DFT results

formula  space group  functional  average volume per atom [Å³ per atom]
ZrPd₃Si₂Ge₂  Pm, no. 6  PBE  17